Relaxed structures from a DFT study of the aqueous oxidation of the Ge-Ge bond of Ge(OH)F2-GeH3 (a cluster model of germanium) by H2O2; 3 further explicit waters, multistep oxidation

They can include metastable forms and fragments. Learned potentials proposed many of the starting structures.

The reactants' complex (2 F, 2 Ge, 12 H and 6 O atoms, singlet), relaxed in B3LYP-D4 in a continuum of water:
22
pbc="F F F"
O 1.119 -1.301 -0.144
Ge -0.608 -1.637 -0.374
F -1.087 -0.547 -1.725
F -0.54 -3.141 -1.323
Ge -2.225 -1.636 1.467
O 0.591 2.328 -1.485
O -0.354 1.992 -2.518
O 1.362 0.186 2.046
O -0.495 1.892 1.021
O 2.375 0.413 -1.895
H 1.27 -0.799 0.713
H -1.394 -1.901 2.725
H -2.858 -0.243 1.443
H -3.216 -2.756 1.143
H 1.341 1.677 -1.643
H -0.711 1.127 -2.218
H 1.008 -0.257 2.831
H 0.659 0.831 1.769
H -1.335 1.423 0.9
H -0.149 2.039 0.109
H 1.98 -0.266 -1.295
H 3.265 0.575 -1.547

The products' complex (2 F, 2 Ge, 12 H and 6 O atoms, singlet), relaxed in B3LYP-D4 in a continuum of water:
22
pbc="F F F"
O -1.374 -1.689 -0.561
Ge 0.05 -0.835 -1.276
F 1.091 -2.375 -1.096
F -1.035 0.655 -1.5
Ge 2.816 -0.4 0.329
O -1.504 2.801 0.046
O 1.097 0.073 -0.127
O 0.381 -0.783 -3.037
O -0.299 1.222 1.682
O -2.022 -0.655 1.891
H -1.142 -2.618 -0.398
H 3.315 0.862 1.048
H 2.748 -1.613 1.264
H 3.575 -0.678 -0.973
H -1.004 3.584 -0.234
H -0.766 1.956 1.146
H -1.372 2.133 -0.665
H 0.967 -1.519 -3.278
H 0.328 0.781 0.992
H -1.022 0.504 1.85
H -1.888 -1.063 0.997
H -2.94 -0.341 1.9

An intermediate (2 F, 2 Ge, 12 H and 6 O atoms, singlet), relaxed in B3LYP-D4 in a continuum of water:
22
pbc="F F F"
O 0.756 -2.304 0.695
Ge 2.61 -1.838 1.34
F 2.181 0.004 1.369
F 2.013 -2.048 3.075
Ge -0.927 3.091 0.226
O -0.472 1.329 -0.199
O 0.927 1.298 -0.574
O 0.409 -2.243 -1.896
O -1.131 -0.701 1.54
O -1.528 -0.347 -2.098
H 1.205 -1.91 -2.339
H -0.611 3.91 -1.029
H -0.062 3.46 1.435
H -2.419 2.933 0.528
H -0.911 0.088 0.99
H 1.346 0.818 0.186
H 0.017 -1.719 1.068
H 0.65 -2.294 -0.315
H -1.218 0.337 -1.46
H -0.982 -0.422 2.457
H -1.571 0.105 -2.954
H -0.282 -1.544 -2.042

An intermediate (2 F, 2 Ge, 12 H and 6 O atoms, singlet), relaxed in B3LYP-D4 in a continuum of water:
22
pbc="F F F"
O -1.577 -0.08 2.137
Ge 0.019 -0.446 3.129
F 0.359 -2.093 2.246
F 1.006 0.491 1.811
Ge -0.248 3.098 -0.983
O 0.035 1.265 -1.24
O 1.346 0.908 -0.748
O 1.775 -1.605 -1.878
O -1.623 -0.536 -0.315
O -0.214 -2.652 -0.33
H 2.684 -1.891 -1.697
H 0.853 3.792 -1.79
H -0.142 3.327 0.528
H -1.659 3.243 -1.558
H -1.024 0.175 -0.707
H 1.187 0.713 0.217
H -1.658 -0.337 0.723
H -2.384 -0.311 2.626
H 0.08 -2.561 0.605
H -1.093 -1.426 -0.39
H 0.565 -2.38 -0.877
H 1.714 -0.693 -1.511

An intermediate (2 F, 2 Ge, 12 H and 6 O atoms, singlet), relaxed in B3LYP-D4 in a continuum of water:
22
pbc="F F F"
O -0.974 -0.323 -1.351
Ge -0.441 -1.191 0.176
F 1.361 -1.299 -0.493
F -2.126 -0.729 0.948
Ge -0.62 -3.599 0.502
O -0.535 0.736 2.247
O 0.358 0.002 1.371
O 2.394 1.086 -1.155
O 0.039 2.073 -1.365
O -0.561 3.103 0.888
H -0.507 -0.686 -2.123
H -0.242 -4.274 -0.825
H -2.057 -3.947 0.914
H 0.379 -3.979 1.605
H -1.416 0.34 2.036
H 2.118 0.164 -0.933
H 1.024 1.778 -1.316
H 2.881 1.021 -1.991
H 0.13 3.695 1.226
H -0.464 1.186 -1.379
H -0.551 2.312 1.483
H -0.189 2.53 -0.465

The products' complex (2 F, 2 Ge, 12 H and 6 O atoms, singlet), relaxed in B3LYP-D4 in a continuum of water:
22
pbc="F F F"
O -1.684 -0.55 -1.077
Ge -0.015 -0.03 -1.534
F 0.39 -1.774 -1.95
F -0.493 1.763 -1.142
Ge 2.696 -1.076 -0.142
O 0.004 0.319 2.018
O 1.216 0.017 -0.22
O 0.434 0.459 -3.198
O -1.145 2.51 1.346
O -1.728 -1.505 1.508
H -2.243 0.231 -0.932
H 3.322 -1.097 -1.541
H 3.575 -0.361 0.894
H 2.237 -2.458 0.339
H 0.57 0.222 1.165
H -0.691 -0.434 1.927
H -0.503 1.201 1.873
H 0.305 1.415 -3.306
H -2.108 2.523 1.463
H -0.998 2.346 0.384
H -1.378 -2.406 1.587
H -1.762 -1.315 0.538

An intermediate (2 F, 2 Ge, 12 H and 6 O atoms, singlet), relaxed in B3LYP-D4 in a continuum of water:
22
pbc="F F F"
O 0.909 -1.365 -0.243
Ge 2.694 -1.178 0.339
F 2.256 0.517 1.269
F 2.293 -2.097 1.926
Ge -0.373 2.559 -0.322
O -0.822 0.032 0.895
O -0.059 1.241 1.08
O 0.107 -0.889 -2.829
O -2.348 -0.289 -1.673
O -0.018 -1.426 3.302
H 0.778 -1.216 -1.213
H -1.871 2.781 -0.153
H 0.069 1.836 -1.589
H 0.552 3.654 0.202
H -2.943 -1.053 -1.639
H 0.952 0.951 1.206
H -0.132 -0.597 0.391
H -0.797 -0.658 -2.503
H -2.062 -0.153 -0.751
H 0.816 -1.695 2.867
H -0.465 -0.899 2.615
H 0.464 -0.058 -3.177
